Computed values

formula & symmetry & system & theory & result \\
\hline
BiSnCu$_2$ & P-3m1, trigonal & (10-10)-oriented surface, 3.7 Å thick film & SOGGA & computed band gap 0.00 eV \\
FeZrSb & P6$_3$mc, hexagonal & (11-20)-oriented surface, 6.5 Å thick film & DFT (PBEsol) & mean distance to the nearest neighbour 2.566 Å; distance between the film's outermost nuclei 4.598 Å; shortest distance between two atoms 2.525 Å \\
Ti$_2$C & I4$_1$/amd, tetragonal & - & PBEsol+DMFT & largest lasting moment of a d shell in the paramagnet 0.059 μB; largest instantaneous moment of a d shell 1.565 μB \\
MnTaTi$_2$ & P4/mmm, tetragonal & Mo atom occupying a Ti lattice site, sublattice concentration 1/16 & r2SCAN meta-GGA & substitution energy 0.13 eV \\